Task: estimate the r2SCAN+rVV10 result for a Ga dopant on an In site in Bi1 Ge2 In1 Te5 (space group P3m1) (1 in 4).
Answer: density of states N(E) averaged over approximately E$_F$ ± 0.4 eV 0.255 states/eV per atom

Q: What does r2SCAN give for La substituting for Sr (14-fold site) in Sr5Bi3 (space group P63/mcm) (1 in 20) (remark: doubtful: a missing or small moment may come from starting with too little spin, or none)?
A: The density of states N(E) averaged over approximately E$_F$ ± 0.4 eV is 0.310 states/eV per atom.